compound & space group & theory & result \\
\hline
Cr$_{3}$N$_{2}$ & R$\bar{3}$m, No. 166 & PET-OMat-S (machine-learned potential) & stiffness matrix element C44 13.75 GPa; ν (Hill average) 0.435; longitudinal acoustic velocity (polycrystalline average) 5.050 km s⁻¹; isotropic aggregate V$_{S}$ 1.716 km s⁻¹; θ$_{D}$ from elastic constants 274.5 K \\
Hf$_{2}$N$_{2}$O & I4/mmm, No. 139 & PET-OMAD-S (machine-learned potential) & stiffness matrix element C44 20.37 GPa; ν (Hill average) 0.386; longitudinal acoustic velocity (polycrystalline average) 5.312 km s⁻¹; isotropic aggregate V$_{S}$ 2.290 km s⁻¹; θ$_{D}$ from elastic constants 299.5 K \\
As$_{4}$Se$_{3}$ & R$\bar{3}$m, No. 166 & rVV10 & stiffness matrix element C44 28.61 GPa; ν (Hill average) 0.252 \\
L12 ScIr$_{3}$ & Pm$\bar{3}$m, No. 221 & GGA-PBEsol & stiffness matrix element C44 187.1 GPa; ν (Hill average) 0.295; longitudinal acoustic velocity (polycrystalline average) 5.069 km s⁻¹; isotropic aggregate V$_{S}$ 2.731 km s⁻¹; θ$_{D}$ from elastic constants 369.6 K \\
BaYCu$_{2}$Ge$_{2}$ & P$\bar{3}$m1, No. 164 & PET-OMat-S (machine-learned potential) & stiffness matrix element C44 28.35 GPa; ν (Hill average) 0.268; longitudinal acoustic velocity (polycrystalline average) 4.172 km s⁻¹; isotropic aggregate V$_{S}$ 2.350 km s⁻¹; θ$_{D}$ from elastic constants 275.8 K \\
Ga$_{7}$P$_{5}$Sb$_{2}$ & R3m, No. 160 & PET-MAD-S 1.6 (machine-learned potential) & stiffness matrix element C44 37.71 GPa; ν (Hill average) 0.247; hardness (Vickers, empirical estimate) 6.214 GPa; longitudinal acoustic velocity (polycrystalline average) 5.117 km s⁻¹; isotropic aggregate V$_{S}$ 2.967 km s⁻¹; θ$_{D}$ from elastic constants 347.3 K \\
half-Heusler HfCoBi & F-43m & GGA-PBEsol & stiffness matrix element C44 60.14 GPa; ν (Hill average) 0.277; longitudinal acoustic velocity (polycrystalline average) 4.250 km s⁻¹; isotropic aggregate V$_{S}$ 2.361 km s⁻¹; θ$_{D}$ from elastic constants 293.0 K \\
Al$_{2}$AsSb & P3m1, No. 156 & PET-OMAD-S (machine-learned potential) & stiffness matrix element C44 25.79 GPa; ν (Hill average) 0.280; hardness (Vickers, empirical estimate) 4.437 GPa; longitudinal acoustic velocity (polycrystalline average) 4.895 km s⁻¹; isotropic aggregate V$_{S}$ 2.705 km s⁻¹; θ$_{D}$ from elastic constants 303.2 K \\